Task: estimate the HSE06 on r²SCAN geometries result for an O atom (bonded to 2 Ga and 1 Zn; 3.17 Å from the defect) at interstitial H (charge +1; as a hydroxyl; nearest metals In at 2.6 Å, Zn at 2.7 Å, Zn at 2.7 Å, Zn at 2.7 Å and Ga at 3.3 Å) in a-InGaZnO4 (low density, 5.24 g/cc) (remark: such values missed their lab check; a learned potential made the glass).
Answer: NQCC C_Q for ¹⁷O 5.03 MHz

Task: estimate the LAK on r²SCAN geometries result for an O atom (bonded to 1 In and 3 Zn; to 1 In, 1 Ga and 2 Zn without the defect; 2.63 Å from the defect) at an O vacancy holding one H (charge -1; as H on metal; the missing O was bonded to 1 In, 1 Ga and 2 Zn; nearest metals Zn at 2.0 Å, Ga at 2.0 Å, In at 2.1 Å, Zn at 2.3 Å and Zn at 3.4 Å) in In-Ga-Zn oxide (amorphous, 1:1:2 metal atomic ratio) (remark: such values missed their lab check; a learned potential made the glass; it may ionize in a larger cell; metals trap two of the electrons, and in HSE06 such forms are almost never as stable as charge +1).
Answer: NQCC C_Q for ¹⁷O -1.50 MHz

Q: What does LAK on r²SCAN geometries give for an O atom (neighbours Ga at 1.84 Å (which has 5 O), Zn at 1.96 Å (4 O), In at 2.10 Å (5 O); 2.51 Å from the defect) at an O vacancy holding one H (charge -1; as H on metal; the missing O was bonded to 3 Ga; nearest metals In at 1.6 Å, Zn at 1.7 Å, In at 2.6 Å, Ga at 2.7 Å and Zn at 3.9 Å) in In-Ga-Zn oxide (amorphous, 1:2:1 metal atomic ratio) (remark: such values missed their lab check; a learned potential made the glass; metals trap two of the electrons, and in HSE06 such forms are almost never as stable as charge +1; the sign means little, as η is near 1)?
A: The NQCC C_Q for ¹⁷O is 2.77 MHz and the asymmetry parameter η of the electric field gradient tensor is 0.86.

Q: What does r2SCAN give for an O atom (bonded to 2 Ga and 1 Zn; 2.58 Å from the defect) at interstitial H (charge -1; as H on metal; nearest metals Ga at 1.6 Å, Ga at 2.1 Å, Zn at 2.9 Å, Ga at 3.2 Å and Ga at 3.2 Å) in In-Ga-Zn oxide (amorphous, 2:1:2 metal atomic ratio) (remark: such values missed their lab check; a learned potential made the glass; usually not the lowest form at this charge)?
A: The NQCC C_Q for ¹⁷O is 4.63 MHz and the asymmetry parameter η of the electric field gradient tensor is 0.52.

Q: What does HSE06 on r²SCAN geometries give for an O atom (bonded to 1 In, 1 Ga and 2 Zn; 2.39 Å from the defect) at an O vacancy holding one H (charge +1; as H on metal; the missing O was bonded to 2 In, 1 Ga and 1 Zn; nearest metals In at 1.8 Å, Zn at 2.2 Å, Ga at 2.2 Å, In at 2.5 Å and Zn at 3.4 Å) in In-Ga-Zn oxide (amorphous, 1:3:6 metal atomic ratio) (remark: such values missed their lab check; a learned potential made the glass; includes a lasting rearrangement of the glass)?
A: The NQCC C_Q for ¹⁷O is -1.81 MHz.

Q: What does r2SCAN give for an O atom (bonded to 1 Ga and 3 Zn; 3.00 Å from the defect) at an O vacancy holding one H (charge +1; as H on metal; the missing O was bonded to 1 In, 1 Ga and 2 Zn; nearest metals Ga at 1.7 Å, Zn at 2.1 Å, Zn at 2.3 Å, In at 2.8 Å and Ga at 3.5 Å) in In-Ga-Zn oxide (amorphous, 1:3:2 metal atomic ratio) (remark: such values missed their lab check; a learned potential made the glass)?
A: The NQCC C_Q for ¹⁷O is 2.83 MHz and the asymmetry parameter η of the electric field gradient tensor is 0.52.

Task: estimate the LAK on r²SCAN geometries result for an O atom (neighbours Zn at 1.89 Å (which has 4 O), Zn at 2.07 Å (5 O), In at 2.10 Å (6 O), In at 2.42 Å (6 O); 2.61 Å from the defect) at interstitial H (charge -1; as H on metal; nearest metals Zn at 1.6 Å, Zn at 1.9 Å, In at 2.9 Å, Zn at 3.0 Å and Zn at 3.0 Å) in amorphous In-Zn mixed oxide with a molar In-to-Zn ratio of 1:3 (remark: such values missed their lab check; a learned potential made the glass; usually not the lowest form at this charge).
Answer: NQCC C_Q for ¹⁷O 2.31 MHz and asymmetry parameter η of the electric field gradient tensor 0.36

Q: What does LAK on r²SCAN geometries give for an O atom (bonded to 1 In, 1 Ga and 1 Zn; to 2 In, 1 Ga and 1 Zn without the defect; 2.76 Å from the defect) at interstitial H (charge -1; as H on metal; nearest metals In at 1.8 Å, Zn at 2.0 Å, In at 2.8 Å, In at 2.9 Å and Ga at 2.9 Å) in amorphous In-Ga-Zn oxide (In:Ga:Zn = 2:1:1) (remark: such values missed their lab check; a learned potential made the glass; usually not the lowest form at this charge)?
A: The NQCC C_Q for ¹⁷O is -3.95 MHz.

Task: estimate the r2SCAN result for an O atom (bonded to 4 Zn; 3.90 Å from the defect) at interstitial H (charge +1; as a hydroxyl; nearest metals Ga at 2.4 Å, Zn at 2.5 Å, Zn at 2.5 Å, Zn at 2.6 Å and Zn at 2.8 Å) in amorphous Ga-Zn mixed oxide with a molar Ga-to-Zn ratio of 1:2 (remark: such values missed their lab check; a learned potential made the glass; includes a lasting rearrangement of the glass).
Answer: NQCC C_Q for ¹⁷O 3.91 MHz and asymmetry parameter η of the electric field gradient tensor 0.22

Q: What does r2SCAN give for an O atom (bonded to 3 In; 3.48 Å from the defect) at interstitial H (charge +1; as a hydroxyl; nearest metals Zn at 2.4 Å, Zn at 2.4 Å, In at 2.5 Å, Zn at 2.8 Å and In at 2.9 Å) in In-Ga-Zn oxide (amorphous, 5:1:6 metal atomic ratio) (remark: such values missed their lab check; a learned potential made the glass)?
A: The NQCC C_Q for ¹⁷O is 3.18 MHz and the asymmetry parameter η of the electric field gradient tensor is 0.32.

Task: estimate the LAK on r²SCAN geometries result for an O atom (bonded to 2 In and 1 Zn at 1.97 to 2.07 Å) in In-Ga-Zn oxide (amorphous, 5:1:3 metal atomic ratio) (defect-free, quenched sample 4) (remark: such values missed their lab check; a learned potential made the glass).
Answer: NQCC C_Q for ¹⁷O 4.64 MHz

Q: What does LAK on r²SCAN geometries give for an O atom (bonded to 2 In and 2 Ga; 3.05 Å from the defect) at an O vacancy holding two H (charge +2; as one H on metal and a hydroxyl; the missing O was bonded to 3 In and 1 Zn; nearest metals In at 2.0 Å, Zn at 2.1 Å, In at 2.3 Å, In at 2.7 Å and Ga at 3.1 Å) in In-Ga-Zn oxide (amorphous, 4:2:3 metal atomic ratio) (remark: such values missed their lab check; a learned potential made the glass)?
A: The NQCC C_Q for ¹⁷O is -1.91 MHz.

Task: estimate the LAK on r²SCAN geometries result for an O atom (bonded to 1 In, 1 Ga and 1 Zn at 1.86 to 2.16 Å) in In-Ga-Zn oxide (amorphous, 3:1:2 metal atomic ratio) (defect-free, quenched sample 3) (remark: such values missed their lab check; a learned potential made the glass).
Answer: NQCC C_Q for ¹⁷O 2.56 MHz

Task: estimate the HSE06 on r²SCAN geometries result for an O atom (bonded to 2 In, 1 Ga and 1 Zn; 2.85 Å from the defect) at interstitial H (charge -1; as a hydroxyl; nearest metals Zn at 2.5 Å, Zn at 2.5 Å, Zn at 2.6 Å, In at 2.7 Å and In at 2.7 Å) in In-Ga-Zn oxide (amorphous, 2:1:3 metal atomic ratio) (remark: such values missed their lab check; a learned potential made the glass; metals trap two of the electrons, and in HSE06 such forms are almost never as stable as charge +1; includes a lasting rearrangement of the glass).
Answer: NQCC C_Q for ¹⁷O -1.57 MHz

Task: estimate the HSE06 on r²SCAN geometries result for an O atom (of a hydroxyl; neighbours Zn at 2.01 Å (which has 4 O), Zn at 2.03 Å (4 O), Zn at 2.10 Å (4 O); H at 0.977 Å; 0.98 Å from the defect) at interstitial H (charge -1; as a hydroxyl; nearest metals In at 2.3 Å, Zn at 2.4 Å, Zn at 2.5 Å, Zn at 2.5 Å and Zn at 2.6 Å) in amorphous In-Zn mixed oxide with a molar In-to-Zn ratio of 1:5 (remark: such values missed their lab check; a learned potential made the glass; metals trap two of the electrons, and in HSE06 such forms are almost never as stable as charge +1).
Answer: NQCC C_Q for ¹⁷O -5.59 MHz and asymmetry parameter η of the electric field gradient tensor 0.13

Task: estimate the HSE06 on r²SCAN geometries result for an O atom (bonded to 3 In and 1 Zn; 2.33 Å from the defect) at an O vacancy (charge +2; the missing O was bonded to 3 In and 1 Zn; nearest metals Zn at 1.9 Å, In at 2.3 Å, In at 2.6 Å, In at 2.7 Å and In at 3.2 Å) in amorphous In-Zn mixed oxide with a molar In-to-Zn ratio of 2:1 (remark: such values missed their lab check; a learned potential made the glass).
Answer: NQCC C_Q for ¹⁷O 3.10 MHz